FeVMoO7 in #2, evaluated at temperature T = 300 K
functional: r²SCAN+U
lattice thermal conductivity along the a axis: 2.5 W m⁻¹ K⁻¹
κL along b: 1.4 W m⁻¹ K⁻¹
κL,c: 1.9 W m⁻¹ K⁻¹

Heusler Co2TiAl
functional: r²SCAN+SOC
orbital magnetic moment of cobalt with spins along the a axis: 0.037 μB

Eu2PBr in #166
functional: r²SCAN+U
Weiss temperature: -12 K

Ti3RuPd2 in #123
functional: DFT-r2SCAN
critical temperature for antiferromagnetic order: 147 K
Weiss temperature: 229 K

CrNp8S17 in #12
functional: DFT-r2SCAN
mean Bader atomic volume of chromium: 9.6 Å^3
mean Bader atomic volume of neptunium: 18.7 Å^3
mean Bader atomic volume of sulfur: 24.4 Å^3

corundum (aluminum(III) oxide), Hf–Cl complex (HfAl–ClO)
functional: DFT-HSE06
remark: Cl_O–Hf_Al(0) is lower with its parts further apart
association energy (energy cost of separating the pair) for (Cl_O–Hf_Al)[0] formed from Cl_O[+1] + Hf_Al[-1]: 0.70 eV

Cu3VO6 in Cmc21, at 300 K
functional: DFT-r2SCAN
percent 4-phonon contribution to τ⁻¹ of heat-carrying phonons: 24
percent of lattice heat conduction due to interband phonon tunneling: 18

CrPaOsO6 in #163
functional: r²SCAN+U
principal EFG component Vzz at the Os site: 29.4 ×10²¹ V/m²
EFG asymmetry parameter η at the Os site: 0.66

V5Ru4Pt in #123
functional: DFT-r2SCAN
principal EFG component Vzz at the Pt site: -5.27 ×10²¹ V/m²
EFG asymmetry parameter η at the Pt site: 0.02

nickel(II) bis(hydrogencyanamide) in #58, evaluated at temperature T = 300 K
functional: DFT-r2SCAN
lattice thermal conductivity along the a axis: 5.8 W m⁻¹ K⁻¹
κL along b: 8.0 W m⁻¹ K⁻¹
κL,c: 13 W m⁻¹ K⁻¹

Sr2PtAgN in #123
functional: DFT-r2SCAN
fraction of daylight transmitted by a 10-nm-thick film: 45 %

Sc3Rh4Sn in R-3m
functional: DFT-r2SCAN
remark: elastically unstable
C44: 4.9 GPa
C14: -47.0 GPa

NaBa4Sb3O12 in #229, Mn at the Sb position (MnSb)
functional: r²SCAN with HSE06 band edges
transition level ε(+2/+1) measured from the VBM: 0.40 eV

Pd2SeBr2 in #141
functional: r²SCAN+rVV10 shifted to the HSE06 gap
optical absorption coefficient for vertical transitions at a wavelength of 589 nm: 1.7 per μm

chalcopyrite-type ZnSnSb2(100) covered by cubic GaSb(100), lattice match 3
functional: r²SCAN+rVV10 with dielectric-dependent hybrid r²SCAN band edges
remark: not checked against measurements
VBO (GaSb relative to ZnSnSb2): -0.07 eV
CBO (GaSb relative to ZnSnSb2): 0.18 eV

Ba2Au2Bi in Immm
functional: r²SCAN+rVV10
principal EFG component Vzz at the Au site: 37.2 ×10²¹ V/m²
EFG asymmetry parameter η at the Au site: 0.35

NaEuRhH6 in #216
functional: r²SCAN+U
TC: 1.9 K
mean-field ordering temperature: 2.5 K
Weiss temperature: 2.5 K
magnon bandwidth W: 0.27 meV
Dsw: 0.75 meV Å²
micromagnetic exchange constant: 0.02 pJ/m

CaN in #12, evaluated at temperature T = 600 K
functional: DFT-r2SCAN
mode-heat-capacity-weighted average anharmonic linewidth as a percentage of frequency: 3.8

NiAs-type lanthanum monoiodide
functional: r²SCAN+rVV10
lanthanum 4f occupation number per atom: 0.2

Ca2Ir2Si2B in #12
functional: DFT-r2SCAN
unsigned quadrupole coupling constant (QCC) of Ir: 124 MHz
position of the highest-frequency peak in the iridium NQR spectrum: 70.8 MHz
principal EFG component Vzz at the B site: -2.48 ×10²¹ V/m²
EFG asymmetry parameter η at the B site: 0.30

ScTi3Co4 in #123
functional: r²SCAN+SOC
local orbital moment on Sc for spin quantisation along the c axis: -0.008 μB
orbital magnetic moment of scandium with spins along the a axis: -0.008 μB

Rb4Pr3NpS8 in R-3m
functional: r²SCAN+rVV10 shifted to the HSE06 gap
remark: 4f levels left out
lowest photon energy with direct absorption coefficient α_dir ≥ 10 μm⁻¹: 4.06 eV

SrAu2In in #194
functional: DFT-r2SCAN
principal EFG component Vzz at the Au site: 15.6 ×10²¹ V/m²
EFG asymmetry parameter η at the Au site: 0.00

PuNi in #63
functional: DFT-r2SCAN
a*: 0.00

Ti4Co2In5 in #10
functional: DFT-r2SCAN
mean spins by Hirshfeld partitioning (Co): 0.95 μB

alpha-FeP4 in P21/c, holes
functional: r²SCAN+SOC
remark: The undoped crystal's own electrons and holes change the coefficient by 10 μV/K or more up to 10¹⁸ per cm³ at 900 K, and the second set's often at heavier doping and lower temperature too. Those values hang on the gap, and on giving electrons and holes the same relaxation time. r2SCAN usually makes a gap too narrow
thermoelectric power (TEP) at 300 K with doping of 1e+21 per cubic centimetre: 92 μV/K

Ni3Cu in #65
functional: r²SCAN+SOC
MCA constant: 0.059 MJ/m³
magneto-crystalline anisotropy energy E_MCA: 0.0053 meV per magnetic atom

gallium sesquitelluride in #9, Mn at the Ga position (MnGa), Wyckoff position 4a at (0, 0.09, 0), chemical potentials most favourable to the defect
functional: r²SCAN+rVV10 with HSE06 band edges
remark: further charges may be stable
formation energy for EF in the middle of the band gap: 0.11 eV

film of tetragonal NbP(001) on cubic CsH(100)
functional: r²SCAN+rVV10
remark: this method failed a lab check: work of separation
work of separation (WoS): 0.33 J/m^2

perovskite YGaO3 in Pnma, Mg on Ga's site, in the growth that favours it most
functional: r²SCAN with HSE06 band edges
formation energy for EF in the middle of the band gap: -0.40 eV

Fr2KZnF6 in #225
functional: DFT-HSE06
largest magnitude of the magnetisation integrated over one Zn-centred atomic sphere: 0.29 μB
largest magnitude of the magnetisation integrated over one F-centred atomic sphere: 0.12 μB

Ba2NiCuSb2 in P-6m2
functional: r²SCAN+SOC
MCA constant: 0.15 MJ/m³
magneto-crystalline anisotropy energy E_MCA: 0.16 meV per magnetic atom